Computed values

Sc4Ti2Ga3N3 (C2/c) | r2SCAN meta-GGA | Sc 3d partial density of states at the Fermi level per eV per Sc atom 0.58 | Ti 3d partial density of states at the Fermi level per eV per Ti atom 0.98 | Ga 4s partial density of states at the Fermi level per eV per Ga atom 0.026 | Ga 4p partial density of states at the Fermi level per eV per Ga atom 0.31 | N 2p partial density of states at the Fermi level per eV per N atom 0.055
Ce$_{3}$Pt$_{5}$Si (Imma) | r2SCAN meta-GGA | Ce 5d partial density of states at the Fermi level per eV per Ce atom 0.52 | Ce 4f partial density of states at the Fermi level per eV per Ce atom 2.02 | Pt 5d partial density of states at the Fermi level per eV per Pt atom 0.19 | Si 3p partial density of states at the Fermi level per eV per Si atom 0.29
B$_{6}$Co$_{21}$Mn$_{2}$ (Fm$\bar{3}$m) | r2SCAN meta-GGA | Mn 3d partial density of states at the Fermi level per eV per Mn atom 0.39 | Co 3d partial density of states at the Fermi level per eV per Co atom 1.01 | B 2p partial density of states at the Fermi level per eV per B atom 0.27
AsCaPd$_{3}$ (Imma) | r2SCAN meta-GGA | Ca 3d partial density of states at the Fermi level per eV per Ca atom 0.14 | Pd 4d partial density of states at the Fermi level per eV per Pd atom 0.19 | As 4s partial density of states at the Fermi level per eV per As atom 0.036 | As 4p partial density of states at the Fermi level per eV per As atom 0.37
As$_{2}$Sb$_{3}$ (R$\bar{3}$m) | r2SCAN+rVV10 | Sb 5s partial density of states at the Fermi level per eV per Sb atom 0.057 | Sb 5p partial density of states at the Fermi level per eV per Sb atom 0.38 | As 4s partial density of states at the Fermi level per eV per As atom 0.052 | As 4p partial density of states at the Fermi level per eV per As atom 0.38
CaFeRuSi$_{2}$ (I$\bar{4}$m2) | r2SCAN meta-GGA | Ca 3d partial density of states at the Fermi level per eV per Ca atom 0.18 | Fe 3d partial density of states at the Fermi level per eV per Fe atom 0.70 | Ru 4d partial density of states at the Fermi level per eV per Ru atom 0.54 | Si 3p partial density of states at the Fermi level per eV per Si atom 0.15
GaNi$_{3}$Rh$_{3}$ (R$\bar{3}$) | r2SCAN meta-GGA | Ni 3d partial density of states at the Fermi level per eV per Ni atom 1.03 | Rh 4d partial density of states at the Fermi level per eV per Rh atom 1.01 | Ga 4s partial density of states at the Fermi level per eV per Ga atom 0.053 | Ga 4p partial density of states at the Fermi level per eV per Ga atom 0.19
AsSc$_{4}$Te$_{4}$ (C2/m) | r2SCAN+rVV10 | Sc 3d partial density of states at the Fermi level per eV per Sc atom 0.58 | As 4s partial density of states at the Fermi level per eV per As atom 0.002 | As 4p partial density of states at the Fermi level per eV per As atom 0.031 | Te 5s partial density of states at the Fermi level per eV per Te atom 0.001 | Te 5p partial density of states at the Fermi level per eV per Te atom 0.057
CaIn$_{4}$MgPd$_{2}$ (Amm2) | r2SCAN meta-GGA | Ca 3d partial density of states at the Fermi level per eV per Ca atom 0.24 | Pd 4d partial density of states at the Fermi level per eV per Pd atom 0.13 | In 5s partial density of states at the Fermi level per eV per In atom 0.051 | In 5p partial density of states at the Fermi level per eV per In atom 0.37
AlCu$_{4}$ (I4/m) | r2SCAN meta-GGA | Cu 3d partial density of states at the Fermi level per eV per Cu atom 0.087 | Al 3p partial density of states at the Fermi level per eV per Al atom 0.40
La4GeAsI2 (P2/m, #10) | r2SCAN+rVV10 | I 5p partial density of states at the Fermi level per eV per I atom 0.044
Mn$_{2}$NiSi (F$\bar{4}$3m) | r2SCAN meta-GGA | Mn 3d partial density of states at the Fermi level per eV per Mn atom 0.70 | Ni 3d partial density of states at the Fermi level per eV per Ni atom 0.53 | Si 3p partial density of states at the Fermi level per eV per Si atom 0.31